When a Ga atom (bonded to 5 O; 3.73 Å from the defect) at an O vacancy holding one H (charge +1; as H on metal; the missing O was bonded to 1 In and 3 Zn; nearest metals Zn at 1.9 Å, Zn at 1.9 Å, Zn at 2.3 Å, In at 2.4 Å and Ga at 3.6 Å) in a-InGaZnO₄ (cooling rate 270 K/ps) is calculated with HSE06 on r2SCAN geometries (remark: such values missed their lab check; a learned potential made the glass; the sign means little, as η is near 1), the C_Q (e²qQ/h) of ⁷¹Ga is -18.2 MHz. We ran LAK on r2SCAN geometries on a Ga atom (bonded to 4 O; to 5 O without the defect; 2.21 Å from the defect) at an O vacancy (charge 0; the missing O was bonded to 1 In, 2 Ga and 1 Zn; nearest metals In at 1.7 Å, Ga at 2.0 Å, Zn at 2.1 Å, Ga at 2.2 Å and In at 3.7 Å) in a-InGaZnO (In:Ga:Zn = 3:1:2) (remark: such values missed their lab check; a learned potential made the glass; it may ionize in a larger cell; the sign means little, as η is near 1) and found that its C_Q (e²qQ/h) of ⁷¹Ga is -19.3 MHz. We ran HSE06 on r2SCAN geometries on a Ga atom (bonded to 4 O at 1.84 to 1.90 Å) (the lower in coupling of 2 such) in amorphous In-Ga oxide (In:Ga = 1:1) (defect-free, quenched sample 1) (remark: such values missed their lab check; a learned potential made the glass; the sign means little, as η is near 1) and found that its C_Q (e²qQ/h) of ⁷¹Ga is -10.5 MHz. We ran r2SCAN with semicore states on a Ga atom (bonded to 5 O at 1.88 to 2.08 Å) in a-InGaZnO (In:Ga:Zn = 2:2:1) (pristine structure from quench run 6) (remark: such values missed their lab check; a learned potential made the glass) and found that its C_Q (e²qQ/h) of ⁷¹Ga is 14.9 MHz. When a Ga atom (bonded to 4 O at 1.80 to 1.91 Å) in amorphous In-Ga oxide (In:Ga = 3:1) (defect-free, quenched sample 2) is calculated with DFT-r2SCAN (remark: such values missed their lab check; a learned potential made the glass), the C_Q (e²qQ/h) of ⁷¹Ga is 13.9 MHz and the quadrupolar asymmetry parameter η_Q is 0.10. When a Ga atom (bonded to 4 O; 3.82 Å from the defect) at interstitial H (charge +1; as a hydroxyl; nearest metals Ga at 2.4 Å, In at 2.7 Å, In at 2.8 Å, Ga at 2.9 Å and Zn at 3.0 Å) in a-InGaZnO (In:Ga:Zn = 2:1:1) is calculated with DFT-r2SCAN (remark: such values missed their lab check; a learned potential made the glass), the C_Q (e²qQ/h) of ⁷¹Ga is 8.1 MHz and the quadrupolar asymmetry parameter η_Q is 0.73. We ran LAK on r2SCAN geometries on a Ga atom (bonded to 5 O; 3.72 Å from the defect) at interstitial H (charge -1; as H on metal; nearest metals Ga at 1.6 Å, Ga at 2.3 Å, Zn at 2.6 Å, Zn at 3.1 Å and Zn at 3.3 Å) in amorphous In-Ga-Zn oxide (In:Ga:Zn = 1:3:6) (remark: such values missed their lab check; a learned potential made the glass; usually not the lowest form at this charge) and found that its C_Q (e²qQ/h) of ⁷¹Ga is 14.9 MHz. When a Ga atom (bonded to 4 O; 3.67 Å from the defect) at an O vacancy holding one H (charge +1; as H on metal; the missing O was bonded to 3 In; nearest metals In at 1.8 Å, In at 2.2 Å, In at 2.3 Å, In at 3.2 Å and In at 3.6 Å) in amorphous In-Ga-Zn oxide (In:Ga:Zn = 10:1:1) is calculated with DFT-r2SCAN (remark: such values missed their lab check; a learned potential made the glass), the C_Q (e²qQ/h) of ⁷¹Ga is -11.0 MHz and the quadrupolar asymmetry parameter η_Q is 0.47. When a Ga atom (bonded to 4 O; 3.07 Å from the defect) at an O vacancy (charge 0; the missing O was bonded to 3 Ga; nearest metals Ga at 1.7 Å, Ga at 1.9 Å, Ga at 3.1 Å, Ga at 3.2 Å and Ga at 3.7 Å) in amorphous Ga₂O₃ (a-Ga₂O₃) is calculated with LAK on r2SCAN geometries (remark: such values missed their lab check; a learned potential made the glass; includes a lasting rearrangement of the glass), the C_Q (e²qQ/h) of ⁷¹Ga is -21.9 MHz. When a Ga atom (bonded to 4 O; 3.75 Å from the defect) at an O vacancy holding one H (charge +1; as H on metal; the missing O was bonded to 2 In and 1 Ga; nearest metals Ga at 1.7 Å, In at 2.2 Å, In at 2.3 Å, Zn at 2.7 Å and Zn at 3.5 Å) in a-InGaZnO (In:Ga:Zn = 4:2:3) is calculated with HSE06 on r2SCAN geometries (remark: such values missed their lab check; a learned potential made the glass), the C_Q (e²qQ/h) of ⁷¹Ga is 16.5 MHz.